Compound & System & Theory & Density of states within about 0.2 eV of the Fermi energy [states/eV per atom] \\
\hline
Ru1 Ta1 Zr1 & thin film exposing the (110) face, thickness ≈ 11 Å, Rh substituted for the outermost Ru & HSE12s & 0.574 \\